DFT results

monoclinic AgPt4 in #12, (001) slab, thickness t = 17.9 Å by DFT-LDA => vacuum work function 6.10 eV
scheelite-type BaWO4 in I41/a, Zr substituting for W, 1 in 8 by r²SCAN => substitution energy E_sub 3.24 eV
orthorhombic Zn2PdLaSi in #44, (010) slab, thickness t = 8.6 Å by rev-vdW-DF2 (remark: doubtful: it includes the strain energy of another functional's geometry) => surface formation energy 1.30 J/m2
Ba2CuBiO6 in I4/mmm, neutral Bi vacancy, 40-atom cell by HSE => calculated gap between the highest occupied and lowest unoccupied levels 0.038 eV, maximum spin magnetic moment on a single atom 0.742 μB